* Zr4CON2 in R-3m: DFT-r2SCAN mean atomic volume 12.3 A^3/atom